When a Te atom occupying a Sb lattice site (site 4 of 4) in In4CdSb4S (#8) (1 of 12 replaced) is calculated with HSE06 (remark: doubtful: it includes the strain energy of another functional's geometry), the substitution energy is 0.1 eV.
When a neutral Zn vacancy (site 2 of 4) in Zn8Pd4Y (#12) (simulation box of 26 atoms) is calculated with r2SCAN, the density of states within about 0.4 eV of the Fermi level is 0.416 states/eV per atom.